DFT results

calcium gold antimonide CaAuSb (R3m)
functional: r2SCAN+rVV10
5d orbital population per Au atom (occupied states): 9.8
gold 5d band centre (filled states only, Fermi level at zero): -5.24 eV
5s orbital population per Sb atom (occupied states): 1.8
antimony 5s band centre (filled states only, Fermi level at zero): -9.77 eV
5p orbital population per Sb atom (occupied states): 4.3
antimony 5p band centre (filled states only, Fermi level at zero): -3.01 eV

TiNi4Si2 (P42/mnm)
functional: r²SCAN
3d orbital population per Ti atom (occupied states): 2.9
titanium 3d band centre (filled states only, Fermi level at zero): -1.91 eV
3d orbital population per Ni atom (occupied states): 8.9
nickel 3d band centre (filled states only, Fermi level at zero): -2.35 eV
3p orbital population per Si atom (occupied states): 3.2
silicon 3p band centre (filled states only, Fermi level at zero): -4.29 eV

Cs2KLuF6 (Fm-3m)
functional: r²SCAN
5p orbital population per Cs atom (occupied states): 5.9
barycentre of the filled part of the Cs 5p band referenced to the valence band edge Ev: -5.74 eV
3p orbital population per K atom (occupied states): 6.0
barycentre of the filled part of the K 3p band referenced to the valence band edge Ev: -9.98 eV
5d orbital population per Lu atom (occupied states): 1.1
barycentre of the filled part of the Lu 5d band referenced to the valence band edge Ev: -2.46 eV

EuGaTeO6 (P312)
functional: r²SCAN
5d orbital population per Eu atom (occupied states): 1.0
barycentre of the filled part of the Eu 5d band referenced to the valence band edge Ev: -2.87 eV
4f orbital population per Eu atom (occupied states): 6.2
barycentre of the filled part of the Eu 4f band referenced to the valence band edge Ev: -0.93 eV
4s orbital population per Ga atom (occupied states): 0.5
barycentre of the filled part of the Ga 4s band referenced to the valence band edge Ev: -5.61 eV

Ra2Cu2AmNbO8 (P4/mmm)
functional: r2SCAN+U
4d orbital population per Nb atom (occupied states): 2.6
niobium 4d band centre (filled states only, Fermi level at zero): -5.27 eV
2p orbital population per O atom (occupied states): 5.1
oxygen 2p band centre (filled states only, Fermi level at zero): -3.63 eV

La-Ru-Al compound LaRuAl3 (P63/mmc)
functional: r²SCAN
5d orbital population per La atom (occupied states): 2.4
lanthanum 5d band centre (filled states only, Fermi level at zero): -2.54 eV
4f orbital population per La atom (occupied states): 0.2
lanthanum 4f band centre (filled states only, Fermi level at zero): -1.35 eV
4d orbital population per Ru atom (occupied states): 7.7
ruthenium 4d band centre (filled states only, Fermi level at zero): -2.90 eV

Ba2SrGa2O6 (I4/mmm)
functional: r²SCAN
5p orbital population per Ba atom (occupied states): 5.9
barycentre of the filled part of the Ba 5p band referenced to the valence band edge Ev: -10.92 eV
4s orbital population per Ga atom (occupied states): 0.6
barycentre of the filled part of the Ga 4s band referenced to the valence band edge Ev: -5.94 eV
4p orbital population per Ga atom (occupied states): 0.8
barycentre of the filled part of the Ga 4p band referenced to the valence band edge Ev: -3.49 eV

titanium nickel germanide TiNi12Ge3 (P4/mmm)
functional: r²SCAN
4p orbital population per Ge atom (occupied states): 3.1
germanium 4p band centre (filled states only, Fermi level at zero): -4.96 eV

Ba3MgIn3 (C2/m)
functional: r²SCAN
5p orbital population per Ba atom (occupied states): 6.0
barium 5p band centre (filled states only, Fermi level at zero): -14.14 eV
5s orbital population per In atom (occupied states): 1.5
indium 5s band centre (filled states only, Fermi level at zero): -5.18 eV
5p orbital population per In atom (occupied states): 3.0
indium 5p band centre (filled states only, Fermi level at zero): -1.24 eV

LiAg2Al (Fm-3m)
functional: r²SCAN
4d orbital population per Ag atom (occupied states): 9.8
silver 4d band centre (filled states only, Fermi level at zero): -5.41 eV
3p orbital population per Al atom (occupied states): 2.9
aluminum 3p band centre (filled states only, Fermi level at zero): -2.90 eV

Sr2Pb2CuFeO6 (Pnc2)
functional: r2SCAN+U
3d orbital population per Fe atom (occupied states): 5.7
barycentre of the filled part of the Fe 3d band referenced to the valence band edge Ev: -5.86 eV
2p orbital population per O atom (occupied states): 5.2
barycentre of the filled part of the O 2p band referenced to the valence band edge Ev: -3.01 eV

sodium protactinium molybdenum oxide Na2PaMoO6 (C2/m)
functional: r²SCAN
2p orbital population per O atom (occupied states): 4.8
barycentre of the filled part of the O 2p band referenced to the valence band edge Ev: -4.14 eV

potassium copper technetium bromide KCu2TcBr8 (P-1)
functional: r2SCAN+U+rVV10
4p orbital population per Br atom (occupied states): 5.4
barycentre of the filled part of the Br 4p band referenced to the valence band edge Ev: -2.35 eV

BaSeS2 (C2/c)
functional: r2SCAN+rVV10
5p orbital population per Ba atom (occupied states): 6.0
barycentre of the filled part of the Ba 5p band referenced to the valence band edge Ev: -12.68 eV
4p orbital population per Se atom (occupied states): 4.1
3p orbital population per S atom (occupied states): 4.8
barycentre of the filled part of the S 3p band referenced to the valence band edge Ev: -2.58 eV

strontium nickel phosphide SrNiP (P213)
functional: r²SCAN
3d orbital population per Ni atom (occupied states): 9.0
nickel 3d band centre (filled states only, Fermi level at zero): -2.01 eV
3p orbital population per P atom (occupied states): 4.4
phosphorus 3p band centre (filled states only, Fermi level at zero): -3.58 eV

C12H24CuN10O8 (P-1)
functional: r2SCAN+rVV10
3d orbital population per Cu atom (occupied states): 9.2
barycentre of the filled part of the Cu 3d band referenced to the valence band edge Ev: -1.83 eV
2p orbital population per C atom (occupied states): 2.6
barycentre of the filled part of the C 2p band referenced to the valence band edge Ev: -5.25 eV
2p orbital population per O atom (occupied states): 5.0
barycentre of the filled part of the O 2p band referenced to the valence band edge Ev: -4.32 eV

Y3AuZn8 (R3m)
functional: r²SCAN
4d orbital population per Y atom (occupied states): 2.8
yttrium 4d band centre (filled states only, Fermi level at zero): -2.16 eV
5d orbital population per Au atom (occupied states): 9.7
gold 5d band centre (filled states only, Fermi level at zero): -4.80 eV
3d orbital population per Zn atom (occupied states): 10
zinc 3d band centre (filled states only, Fermi level at zero): -7.58 eV

bismuth indium sulfide BiInS2 (R-3m)
functional: r2SCAN+rVV10
5p orbital population per In atom (occupied states): 1.6
3p orbital population per S atom (occupied states): 4.7
sulfur 3p band centre (filled states only, Fermi level at zero): -3.29 eV

LaRh6Ge3As (P-6m2)
functional: r²SCAN
4s orbital population per Ge atom (occupied states): 1.3
germanium 4s band centre (filled states only, Fermi level at zero): -9.38 eV
4p orbital population per Ge atom (occupied states): 2.7
germanium 4p band centre (filled states only, Fermi level at zero): -3.99 eV
4s orbital population per As atom (occupied states): 1.5
arsenic 4s band centre (filled states only, Fermi level at zero): -12.79 eV

Rb2CuMnS4 (Fddd)
functional: r2SCAN+rVV10
4p orbital population per Rb atom (occupied states): 6.0
barycentre of the filled part of the Rb 4p band referenced to the valence band edge Ev: -11.01 eV
3d orbital population per Cu atom (occupied states): 9.5
barycentre of the filled part of the Cu 3d band referenced to the valence band edge Ev: -2.79 eV
3d orbital population per Mn atom (occupied states): 5.4
barycentre of the filled part of the Mn 3d band referenced to the valence band edge Ev: -3.35 eV

Ba-Ni-In compound Ba3Ni4In4 (I-43m)
functional: r²SCAN
5p orbital population per In atom (occupied states): 2.6
indium 5p band centre (filled states only, Fermi level at zero): -1.94 eV

Ag-Zn-Sn compound Ag5Zn2Sn (I4/mmm)
functional: r²SCAN
5p orbital population per Sn atom (occupied states): 3.4
tin 5p band centre (filled states only, Fermi level at zero): -3.81 eV

Sc-Zn-Sn compound Sc6Zn5Sn (Cmmm)
functional: r²SCAN
3d orbital population per Sc atom (occupied states): 2.1
scandium 3d band centre (filled states only, Fermi level at zero): -1.63 eV
3d orbital population per Zn atom (occupied states): 9.9
zinc 3d band centre (filled states only, Fermi level at zero): -7.29 eV
5s orbital population per Sn atom (occupied states): 1.4
tin 5s band centre (filled states only, Fermi level at zero): -8.06 eV

elpasolite Cs2NaLaCl6 (Fm-3m)
functional: r2SCAN+rVV10
5p orbital population per Cs atom (occupied states): 6.0
barycentre of the filled part of the Cs 5p band referenced to the valence band edge Ev: -5.94 eV
5d orbital population per La atom (occupied states): 1.6
4f orbital population per La atom (occupied states): 0.2
barycentre of the filled part of the La 4f band referenced to the valence band edge Ev: -0.54 eV
3p orbital population per Cl atom (occupied states): 5.6